- [Ga(C7H6N2)(H2O)5]³⁺(aq), octahedral, singlet, ligand bound by 1 ring N, protonated at ring N; ligand, in any protonation state: benzimidazole: ωB97M-V/SMD//B3LYP-D4 with no outer waters Ga–ligand Wiberg bond order (ring N donor) 0.51, smallest Ga–O(water) Wiberg bond index (WBI) 0.38, largest Ga–water Wiberg bond order 0.40
- [Ga(C3H4N2)(H2O)5]³⁺(aq), octahedral, singlet, ligand bound by 1 ring N, protonated at ring N; ligand, in any protonation state: pyrazole: ωB97M-V/SMD//B3LYP-D4 with no outer waters Ga–ligand Wiberg bond order (ring N donor) 0.50, smallest Ga–O(water) Wiberg bond index (WBI) 0.38, largest Ga–water Wiberg bond order 0.40